At the PBE level, PtCoSi in F4̄3m shows an E_f of -0.54 eV/atom.
According to rigid-ion Morse (force field), Mg7ZnO8 in P2/m (-3% biaxial strain in the (010) plane) has an energy difference ΔE with respect to the unstrained lattice of 19.44 meV/atom and a ⟨σ∥⟩ (tension positive) of -11.39 GPa.
According to PET-OMat-S (machine-learned potential), Mn2PtNi5 in P4/mmm has a cell volume per atom of 11.9 Å³ per atom.
According to r2SCAN, HfZrSe4 in P21/m (-3% uniaxial strain along [100]) has a lattice parameter along the a axis of 7.127 Å, a unit-cell edge length b of 3.991 Å, a c-axis length of 10.09 Å, a theoretical density of 7.019 g/cm3, a mean distance to the closest neighbouring atom of 2.671 Å and a shortest Se–X distance (X in the first shell) of 2.626 Å.